Computed values

Crystal & Space group & Case & Method & Atomic volume [Å3/atom] \\
\hline
BaSrCd$_4$Si$_4$ & Cm, No. 8 & +1% biaxial strain in the (001) plane & PBEsol & 23.0 \\
V$_2$CP & P4/mmm, No. 123 & - & PBE & 11.5 \\